With RPBE ΔSCF on r²SCAN+rVV10 geometries, we obtain for a C atom (bonded to H, 2 C and Co) of intact adsorbed CoCp(CO)2 on clean TiN(100) slab (adsorbed at an areal density of 0.86/nm²) (remark: its lab check passed, but had no case like this; partly dissociated, with a bond stretched by over 18%) an EB(C 1s) (EF = 0, calibrated to one experimental line) of 284.44 eV.
Calculations on the reaction Ni(acac)2* → Ni(acac)* + acac* on Ni/Si-terminated NiSi(111) precovered with 7.8 Ni per nm² (1.54 nm² cell, acac: acetylacetonate) with harmonic transition-state theory on optB88-vdW//rev-vdW-DF2 (remark: the same calculation in rev-vdW-DF2 missed its lab check on clean surfaces' barriers; the surface itself rearranges; DFT didn't follow the whole path; may be too fast, as any rise to the separated fragments isn't counted) yield a log₁₀ of the forward rate constant kf (s⁻¹) at 200 °C of 5.7, a log₁₀ of the forward rate constant kf (s⁻¹) at 300 °C of 7.1, a log₁₀ of the forward rate constant kf (s⁻¹) at 400 °C of 8.1 and a log10 of the reactive sticking coefficient at 300 °C of 0.0.
Calculations on a Zn atom (bonded to 4 O; 2.35 Å from the defect) at an O vacancy with one H 3.9 Å away (charge -1; as H on metal; the missing O was bonded to 4 Zn; the metals nearest to the vacant site are Zn at 1.6 Å, Zn at 1.8 Å, Zn at 1.9 Å, Zn at 2.1 Å and Zn at 2.9 Å) in a-Ga-Zn-O (cation ratio Ga:Zn = 1:2) with LAK on r²SCAN geometries (remark: such values missed their lab check; a learned potential made the glass; it may ionize in a larger cell; metals trap two of the electrons, and in HSE06 such forms are almost never as stable as charge +1) yield a zinc-67 quadrupolar coupling C_Q of 30.1 MHz.
With RPBE on rescaled r²SCAN geometries, we obtain for an unsupported (100) film with a thickness of 0.74 nm, made of Ni₂Si (dinickel silicide) (#62) (18-layer slab, Ni-terminated on both sides, outermost Ni–Ni interlayer spacing 0.63 Å before relaxation, transport along [001] at 300 K) (remark: not checked against measurements) a ballistic conductance normalised to width of 5.02 G₀/nm, an area-specific ballistic conductance G_bal/A of 0.515 ×10¹⁵ S/m², an area-normalized ballistic conductance relative to bulk of 0.874 and a CRTA conductivity divided by the bulk value at identical τ of 0.589.